DFT results

nickel atom replacing tungsten next to a missing selenium atom in a free-standing 2H-WSe2 monolayer | r2SCAN+rVV10 (remark: not checked against measurements) | E_b for neutral defects (energy cost of separating the pair): 1.55 eV